Calculated properties

Within PBEsol on r2SCAN+rVV10 geometries, a free-standing (-111) film of 6 cation layers cut from monoclinic (P21/c) ZrO2 (bare, doped with 2 Ga for Zr and 1 O vacancy per 44 Å² cell, dopants in the outermost cation layer) (remark: not checked against measurements) is found to have an E_sol(Ga) per Ga, β-Ga2O3 absorbed, monoclinic ZrO2 expelled of 0.515 eV per Ga and a ΔE_vac(doped) − ΔE_vac(undoped) with ΔE_vac taken as dopant-side face minus far face of 0.25 eV.